gaseous SiBr3I (name: tribromoiodosilane) was studied in ωB97M-V without VV10//ωB97X-D3(BJ), where its dipole moment equals 0.31 D.
An O atom (in CO; bonded to C) of the adsorbed product of the step W(CO)5* → W(CO)4* + CO* (earlier: W(CO)6 dissociates at its bond to CO) on Rh(111) (clean surface) (at a coverage of 1.01/nm²) was studied in r2SCAN ΔSCF on r2SCAN+rVV10 geometries (remark: its lab check passed, but had no case like this; the product may have lower forms), where its core-level O 1s binding energy (from the Fermi level, calibrated to one measured line) equals 530.34 eV.
A surface O atom (bonded to Si, and to Ti of the adsorbate; 0.1 Å below the adsorbate-free surface's top heavy atom) beside reacted Ti(NEtMe)4 (turned into C12H33N4Ti (with H from the slab, on O)) on α-cristobalite SiO2(101) with 4.9 Q³ silanols/nm² (at a coverage of 0.61/nm²) was studied in PBEsol ΔSCF on r2SCAN+rVV10 geometries (remark: its lab check passed, but had no case like this; other products may be lower), where its core-level O 1s binding energy (from the vacuum level of the adsorbate-free surface, calibrated to one measured line) equals 535.71 eV and its core-level O 1s binding-energy shift (relative to the substrate's own line) equals -2.24 eV.
CF3COOH adsorbed on OH-terminated amorphous Al2O3 (7.2 OH nm⁻²) (1.11 nm² periodic slab model) was studied in r2SCAN+rVV10 (remark: one patch of a glass that a learned potential made; the slab has a lower form), where its change in the cell's dipole moment on adsorption (positive if its positive end points outward) equals 0.06 e Å, its zero-point correction to the adsorption energy equals -0.01 eV and its harmonic entropy of adsorption (250 °C, 1 bar) equals -195 J/(mol K).
the gas-phase reaction Ir(MeCp)(C4H6) → Ir(C4H6) + MeCp (C4H6: butadiene) was studied in PBE0-D3(BJ) (remark: not checked against measurements), where its bond dissociation enthalpy at 298 K equals 515.0 kJ/mol and its reaction entropy at 298 K and 1 bar equals 221 J/(mol K).
the cobalt disilicide(331) surface in Fm-3m, No. 225 (outer planes as cut: Si/Co/Si/Si at depths of 0.0/0.3/0.6/1.2 Å) was studied in RPBE//rev-vdW-DF2 (remark: not checked against measurements), where its surface energy equals 1.5 J/m2.
Within PBE0-D3(BJ)//ωB97X-D3(BJ), electron-impact ion-pair formation from gas-phase Mo(CO)2(N2) producing Mo(CO)2⁻ and N2⁺ (remark: not checked against measurements) is found to have a thermochemical threshold energy at 0 K of 15.84 eV.
Within ωB97M-V//ωB97X-D3(BJ), gaseous RhCp(SMe2) (name: (cyclopentadienyl)(dimethyl sulfide)rhodium) (remark: not checked against measurements; spin-contaminated; lacks the spin-orbit correction) is found to have an anion vertical detachment energy of 0.94 eV.
an adlayer of NO on Mo(321) (1.11 nm² cell) was studied in RPBE//rev-vdW-DF2 (remark: the surface itself rearranges; lies above a mixture of thinner and denser layers in rev-vdW-DF2), where its mean adsorption energy per adsorbate (negative if bound) (14.4 per nm²) equals -2.00 eV.
A free-standing 1.71 nm thick (0001) film of Ru in P63/mmc (8 atomic layers, with 7.9 N atoms/nm² adsorbed in an ordered layer on the top face, 300 K, current along [1-100]) was studied in r²SCAN (remark: not checked against measurements), where its ballistic conductance per width equals 28.4 G₀/nm, its ballistic conductance per cross-sectional area equals 1.29 ×10¹⁵ S/m², its ratio to the bulk's ballistic conductance per area equals 0.917, its ratio to the bulk's conductivity (at the same constant relaxation time) equals 0.644 and its ratio to the clean film's ballistic conductance (along the same crystal direction) equals 0.862.
Within CCSD(T)//ωB97X-D3(BJ), the gas-phase dissociation TiMe → Ti + CH3 (remark: not checked against measurements; a ground state's spin is unsure) is found to have a bond dissociation energy at 0 K of 1.99 eV.
the HfO + I⁻ channel of DEA to gaseous HfOI was studied in r2SCAN-D4//ωB97X-D3(BJ) (remark: not checked against measurements), where its thermochemical threshold energy at 0 K equals 0.28 eV.